Task: estimate the transition-state theory on optB88-vdW//r2SCAN+rVV10 (no better than guessing on published processes) result for the initial uptake of MoCl5 after the inhibitor pyridine (100 Pa; a full layer wherever it stays) on bare Mo(110) surface against an AlN(0001) surface with mixed NH2/NH3 termination, three NH2 for every NH3 on the top Al atoms (precursor at 10 Pa) (remark: r2SCAN+rVV10 missed its lab check on sticking probabilities; first steps on ideal surfaces, not a film's selectivity; this approach missed its lab check on selectivity; uptake on AlN may be too low; uptake on Mo(110) may be too high).
Answer: log10 of the uptake rate ratio of Mo(110) to AlN at 250 °C 2.9